DFT results

At the r2SCAN+rVV10 level, the (010) surface of LiC2HO2 in P-1 (4.7 Å film) (remark: doubtful: it includes the strain energy of another functional's geometry) shows a surface energy per unit area of 0.40 J m-2. According to HSE06 hybrid DFT, the (11-20) face of ordered ZnS0.25Se0.5Te0.25 in R3m, no. 160 (4.0-Å-thick slab) has a surface energy per unit area of 0.22 J m-2. At the r2SCAN+D3(BJ) level, the (110) surface of BeGeSb2 in I-42d (10.3 Å film) shows a surface energy per unit area of 0.92 J m-2. According to HSE06 hybrid DFT, the (10-10) face of Ti6In2N in P-3m1, no. 164 (10.2-Å-thick slab) (remark: doubtful: it includes the strain energy of another functional's geometry) has a surface energy per unit area of 1.73 J m-2. According to DFT (PBEsol), the (110) face of ScHf4Zn5 in P4/mmm, no. 123 (4.6-Å-thick slab) has a surface energy per unit area of 1.87 J m-2. According to HSE06 hybrid DFT, the (10-10) face of BaGdO3 in R-3c, no. 167 (5.3-Å-thick slab) (remark: doubtful: it includes the strain energy of another functional's geometry) has a surface energy per unit area of 0.74 J m-2. At the r2SCAN+SOC level, the (101) face of K2OsO2Cl4 in I4/mmm, no. 139 (21.7-Å-thick slab) (remark: doubtful: it includes the strain energy of another functional's geometry) shows a surface energy per unit area of 0.08 J m-2. At the DFT-LDA level, the (010) face of Pd2In in Pnma, no. 62 (10.4-Å-thick slab) (remark: doubtful: it includes the strain energy of another functional's geometry) shows a surface energy per unit area of 1.60 J m-2. According to DFT-LDA, the (010) surface of CoNiB in Fdd2 (9.2 Å film) (remark: doubtful: it includes the strain energy of another functional's geometry) has a surface energy per unit area of 2.81 J m-2. At the DFT (PBEsol) level, the (100) surface of Ga2SbS4 in I4/m (10.8 Å film) shows a surface energy per unit area of 0.23 J m-2. According to r2SCAN meta-GGA, the (11-20) surface of LaZnPS in R-3m (8.6 Å film) has a surface energy per unit area of 0.52 J m-2. According to DFT (PBEsol), the (001) surface of PuSb in Fm-3m (12.3 Å film) has a surface energy per unit area of 0.74 J m-2. At the EAM (force field) level, the (110) face of FePtCu2 in P4mm, no. 99 (9.5-Å-thick slab) shows a surface energy per unit area of 2.08 J m-2. According to DFT-LDA, the (11-20) face of rocksalt tin monotelluride (17.8-Å-thick slab) (remark: doubtful: it includes the strain energy of another functional's geometry) has a surface energy per unit area of 0.43 J m-2. At the DFT (PBEsol) level, the (11-20) face of Li2TeF6 in P-31m, no. 162 (10.1-Å-thick slab) shows a surface energy per unit area of 0.27 J m-2. According to DFT (PBEsol), the (110) face of ordered Hf0.5Zr1.5Pd in P4mm, no. 99 (4.7-Å-thick slab) has a surface energy per unit area of 1.87 J m-2.